Calculated properties

Compound & System & Theory & Remark & ¹⁷O quadrupole coupling constant (C_Q) [MHz] \\
\hline
low-density amorphous InGaZnO$_4$ (4.75 g/cm³) & O atom (bonded to 2 In and 1 Ga; 2.47 Å from the defect) at interstitial H (charge -1; as a hydroxyl; nearest metals Ga at 2.4 Å, Zn at 2.6 Å, In at 2.8 Å, Zn at 3.3 Å and Zn at 3.4 Å) & LAK on r2SCAN geometries & such values missed their lab check; a learned potential made the glass; metals trap two of the electrons, and in HSE06 such forms are almost never as stable as charge +1; includes a lasting rearrangement of the glass & 3.96 \\